gaseous GaH3(CO), name: carbonyltrihydridogallium; binary-encounter-Bethe (BEB) theory on Hartree-Fock orbitals with an ωB97M-V threshold (remark: not checked against measurements); electron-impact ionisation rate coefficient for Maxwellian electrons at kT = 2 eV: 1.7e-16 m³/s; electron-impact ionisation rate coefficient for Maxwellian electrons at kT = 3 eV: 1.4e-15 m³/s; electron-impact ionisation rate coefficient for Maxwellian electrons at kT = 5 eV: 9.3e-15 m³/s; electron-impact ionisation rate coefficient for Maxwellian electrons at kT = 10 eV: 4.8e-14 m³/s
gaseous InCl2(OEt), name: dichloro(ethoxo)indium; binary-encounter-Bethe (BEB) theory on Hartree-Fock orbitals with an ωB97M-V threshold (remark: not checked against measurements); electron-impact ionisation rate coefficient for Maxwellian electrons at kT = 2 eV: 2.7e-16 m³/s; electron-impact ionisation rate coefficient for Maxwellian electrons at kT = 3 eV: 2.6e-15 m³/s; electron-impact ionisation rate coefficient for Maxwellian electrons at kT = 5 eV: 1.9e-14 m³/s; electron-impact ionisation rate coefficient for Maxwellian electrons at kT = 10 eV: 1e-13 m³/s
gaseous SiFBrI2, name: bromofluorodiiodosilane; binary-encounter-Bethe (BEB) theory on Hartree-Fock orbitals with an ωB97M-V threshold (remark: not checked against measurements); electron-impact ionisation rate coefficient for Maxwellian electrons at kT = 2 eV: 5.5e-16 m³/s; electron-impact ionisation rate coefficient for Maxwellian electrons at kT = 3 eV: 4.5e-15 m³/s; electron-impact ionisation rate coefficient for Maxwellian electrons at kT = 5 eV: 2.8e-14 m³/s; electron-impact ionisation rate coefficient for Maxwellian electrons at kT = 10 eV: 1.3e-13 m³/s
gaseous SI2, name: sulfur diiodide; binary-encounter-Bethe (BEB) theory on Hartree-Fock orbitals with an ωB97M-V threshold (remark: not checked against measurements); electron-impact ionisation rate coefficient for Maxwellian electrons at kT = 2 eV: 7.5e-16 m³/s; electron-impact ionisation rate coefficient for Maxwellian electrons at kT = 3 eV: 5.2e-15 m³/s; electron-impact ionisation rate coefficient for Maxwellian electrons at kT = 5 eV: 2.8e-14 m³/s; electron-impact ionisation rate coefficient for Maxwellian electrons at kT = 10 eV: 1.2e-13 m³/s
gaseous W(CO)4(NH3), name: amminetetracarbonyltungsten; binary-encounter-Bethe (BEB) theory on Hartree-Fock orbitals with an ωB97M-V threshold (remark: not checked against measurements; Hartree-Fock's electronic state may differ from DFT's); electron-impact ionisation rate coefficient for Maxwellian electrons at kT = 2 eV: 1.4e-15 m³/s; electron-impact ionisation rate coefficient for Maxwellian electrons at kT = 3 eV: 7.1e-15 m³/s; electron-impact ionisation rate coefficient for Maxwellian electrons at kT = 5 eV: 3.2e-14 m³/s; electron-impact ionisation rate coefficient for Maxwellian electrons at kT = 10 eV: 1.4e-13 m³/s
gaseous NiCl2(PH3), name: dichloro(phosphine)nickel; binary-encounter-Bethe (BEB) theory on Hartree-Fock orbitals with an ωB97M-V threshold (remark: not checked against measurements; its ionization threshold is unsure; Hartree-Fock's electronic state may differ from DFT's); electron-impact ionisation rate coefficient for Maxwellian electrons at kT = 2 eV: 2.7e-16 m³/s; electron-impact ionisation rate coefficient for Maxwellian electrons at kT = 3 eV: 2.5e-15 m³/s; electron-impact ionisation rate coefficient for Maxwellian electrons at kT = 5 eV: 1.7e-14 m³/s; electron-impact ionisation rate coefficient for Maxwellian electrons at kT = 10 eV: 9.2e-14 m³/s
gaseous MoOF2, name: difluorooxomolybdenum; binary-encounter-Bethe (BEB) theory on Hartree-Fock orbitals with an ωB97M-V threshold (remark: not checked against measurements; Hartree-Fock's electronic state may differ from DFT's); electron-impact ionisation rate coefficient for Maxwellian electrons at kT = 2 eV: 5.7e-17 m³/s; electron-impact ionisation rate coefficient for Maxwellian electrons at kT = 3 eV: 5.7e-16 m³/s; electron-impact ionisation rate coefficient for Maxwellian electrons at kT = 5 eV: 4.8e-15 m³/s; electron-impact ionisation rate coefficient for Maxwellian electrons at kT = 10 eV: 3.2e-14 m³/s
gaseous Ru(Me-amd)2(CO), name: carbonylbis(N,N'-dimethylacetamidinato)ruthenium; binary-encounter-Bethe (BEB) theory on Hartree-Fock orbitals with an ωB97M-V threshold (remark: not checked against measurements; Hartree-Fock's electronic state may differ from DFT's); electron-impact ionisation rate coefficient for Maxwellian electrons at kT = 2 eV: 1.5e-15 m³/s; electron-impact ionisation rate coefficient for Maxwellian electrons at kT = 3 eV: 8.9e-15 m³/s; electron-impact ionisation rate coefficient for Maxwellian electrons at kT = 5 eV: 4.9e-14 m³/s; electron-impact ionisation rate coefficient for Maxwellian electrons at kT = 10 eV: 2.4e-13 m³/s